crystal & space group & system & method & remark & result \\
\hline
one Y atom on defect-free freestanding single-layer 1T-SnS$_{2}$ & - & landing site, 48 atoms in the sheet supercell & HSE06+rVV10 on r²SCAN+rVV10 geometries & the spin state depends on the k-mesh & highest filled level relative to the vacuum (on the atom's side) -4.58 eV; lowest empty level relative to the vacuum (on the atom's side) -4.31 eV \\
Σ7 (321)[-111] symmetric tilt grain boundary in bcc Ta & - & - & DFT (PBEsol) & not checked against measurements & work of separation 4.51 J/m² \\
bare Rh(111) & - & surface Rh atom (bonded to H and 9 Rh, and to C of the adsorbate; 0.1 Å above the adsorbate-free surface's top heavy atom) beside reacted CH2 (split into CH (on Rh) and H (on Rh)), coverage 1.01 per nm² & r²SCAN ΔSCF on r²SCAN+rVV10 geometries & other products may be lower & core-level Rh 3d5/2 binding energy (from the Fermi level, calibrated to one measured line) 307.14 eV; core-level Rh 3d5/2 binding-energy shift (relative to the substrate's own line) -0.08 eV; initial-state part of the Rh 3d5/2 shift (relative to the substrate's own line) -0.28 eV; final-state (screening) part of the Rh 3d5/2 shift (relative to the substrate's own line) 0.20 eV \\
gas-phase dissociative ionization e⁻ + GaEtCl2 → GaCl2⁺ + C2H5 + 2 e⁻ & - & - & CCSD(T)//ωB97X-D3(BJ) & not checked against measurements & thermochemical threshold energy at 0 K 11.23 eV \\
amorphous Al$_{2}$O$_{3}$ with 7.2 OH per 100 Å² of surface & - & reaction C2H2N3* + H* → triazole at a full inhibitor layer of 1,2,4-triazole (bound by triazole + OH* → C2H2N3* + H2O; 2.7 per nm²), in-plane cell area 1.11 nm² & transition-state theory on rev-vdW-DF2//r²SCAN+rVV10 & r2SCAN+rVV10 missed its lab check on layers' densities and losses; one patch of a glass that a learned potential made; the slab has a lower form; with estimated vibrations & log10 of the net rate per site in s⁻¹, ignoring competing reactions (150 °C) -12.9; log10 of the net rate per site in s⁻¹, ignoring competing reactions (250 °C) -7.5; log10 of the net rate per site in s⁻¹, ignoring competing reactions (350 °C) -4.1; log10 of the net rate per site in s⁻¹, ignoring competing reactions (450 °C) -1.6 \\
β-Si$_{3}$N$_{4}$(10$\bar{1}$0) after N → 3 Cl substitution at 1.5 sites/nm² on the clean surface & - & removal of one surface atom as SiCl4(g), 1.32 nm² slab cell & HSE06//r²SCAN+rVV10 & not checked against measurements; a rebuilt layer, which a real surface needn't reach; an upper bound & removal energy (at the easiest site found, with any ligands taken from the surface) 8.82 eV \\
amorphous In-Ga-O with In:Ga = 2:1 & - & O atom (bonded to 3 In and 1 Ga; 3.88 Å from the defect) at an O vacancy (charge +2; the missing O was bonded to 3 In and 1 Ga; nearest metals Ga at 2.1 Å, In at 2.4 Å, In at 2.6 Å, Ga at 3.2 Å and In at 3.3 Å) & DFT (r2SCAN) & not checked against measurements; a learned potential made the glass; without the cell's charged background, about 0.2 eV higher per unit of positive charge; with the core hole its sign may differ & initial-state O 1s binding-energy shift (relative to its element's mean in the defect-free film) -0.20 eV; initial-state O 1s binding-energy shift (relative to the same atom without the defect) -0.08 eV \\
reaction Ru(C2H5)Cp(CO)2* → Ru(C2H4)Cp(CO)2* + H* on Ru(0001) precovered with 1.3 (Cp) per nm² & - & slab cell with a surface area of 1.59 nm² & optB88-vdW//rev-vdW-DF2 & the same calculation in rev-vdW-DF2 missed its lab check on clean surfaces' barriers & activation barrier from the adsorbed reactant 0.88 eV; energy of the transition state relative to the gas-phase reactant -1.82 eV; energy of the transition state less that on the clean surface, both relative to the gas 0.06 eV \\
α-cristobalite SiO2(101) with 4.9 NH2 per nm² & - & C atom (in C9H24HfN3; bonded to 3 H and N; one of 3 alike) of the adsorbed product of the step N-H* + Hf(NEtMe)4 → N-Hf(NEtMe)3* + HNEtMe, coverage 0.61 per nm² & r²SCAN ΔSCF on r²SCAN+rVV10 geometries & its lab check passed, but had no case like this; one of several forms of this termination; the surface is metastable, as it has a lower form; the product may have lower forms & core-level C 1s binding energy (from the vacuum level of the adsorbate-free surface, calibrated to one measured line) 289.75 eV \\
amorphous In-Ga-Zn oxide (In:Ga:Zn = 2:3:1) & - & O atom (of a hydroxyl; neighbours Ga at 1.86 Å (which has 4 O), Ga at 2.18 Å (5 O); H at 0.990 Å; 0.99 Å from the defect) at interstitial H (charge -1; as a hydroxyl; nearest metals Ga at 2.5 Å, Ga at 2.6 Å, Ga at 2.6 Å, In at 2.9 Å and In at 2.9 Å) & r²SCAN ΔSCF & a learned potential made the glass; it may ionize in a larger cell; metals trap two of the electrons, and in HSE06 such forms are almost never as stable as charge +1; without the cell's charged background, about 0.2 eV higher per unit of positive charge & core-level O 1s binding-energy shift (relative to its element's mean in the defect-free film) 0.75 eV \\
SiO2 on diamond(111) & - & O atom (bonded to 2 Si at 1.61 to 1.62 Å with an angle of 136°; 5.2 Å into the amorphous SiO2 from the interface) in a stack & HSE06 ΔSCF & atoms' shifts narrowly missed their lab check; one small model of the interface & core-level O 1s binding-energy shift (relative to the mean line inside the amorphous SiO2) -0.11 eV \\
lone cesium adatom on suspended monolayer 1H-WSe$_{2}$ with a tungsten monovacancy & - & where the adatom comes to rest after approaching the upper face & r²SCAN+rVV10 & - & Bader charge of Cs 0.88 e; Hirshfeld moment of Cs 0.00 μB; net spin moment 1 μB; shortest Cs-Se distance 3.44 Å \\
hydroxylated ($\bar{1}$11) surface of monoclinic ZrO$_{2}$, with 4.5 bridging OH groups per nm² & - & reaction O-H* + Ru(EtCp)2 → O-Ru(EtCp)* + EtCpH (Ru(EtCp)2 = bis(ethylcyclopentadienyl)ruthenium) at a full inhibitor layer of (dimethylamino)trimethylsilane (bound by SiMe3(NMe2) + H* → SiC3H9* + C2H7N; 3.0 per nm²), less one molecule per cell,, supercell area 1.33 nm², p$_{gas}$ = 10 Pa & transition-state theory on optB88-vdW//r²SCAN+rVV10 & not checked against measurements; with estimated vibrations & log10 of the net rate per site in s⁻¹, ignoring competing reactions (150 °C) -23.5; log10 of the net rate per site in s⁻¹, ignoring competing reactions (250 °C) -19.3; log10 of the net rate per site in s⁻¹, ignoring competing reactions (350 °C) -16.5 \\
Ru$_{2}$Al$_{3}$ & I4/mmm & randomly located ruthenium vacancy defects (V_Ru), c = 6.0/100 per lattice site, or 15% relative to Ru sites only, static ions, directional average & PBEsol + Kubo-Greenwood & not checked against measurements & residual resistivity 115 μΩ cm; residual resistivity per defect concentration 19 μΩ cm per % of sites \\
elementary step SiCl$_{3}$I* → SiCl$_{3}$* + I* on the Si-terminated (011) surface of MnP-type RhSi (axes b < a < c) & - & - & optB88-vdW//rev-vdW-DF2 & not checked against measurements & reaction energy (each species adsorbed separately) -1.32 eV \\
structurally distorted (100)-oriented cubic TaN with a bare surface & - & surface N atom (bonded to 4 Ta, and to C of the adsorbate; 0.3 Å above the adsorbate-free surface's top heavy atom) beside intact adsorbed HCOOH, surface concentration Γ = 0.65 nm⁻² & r²SCAN on r²SCAN+rVV10 geometries & the thin slab distorts; the surface is metastable, as it has a lower form; at best metastable, as a reacted form is lower & Bader charge of N (ground state) -1.47 e; Bader charge of N (with the core hole, counting its charge) -1.31 e \\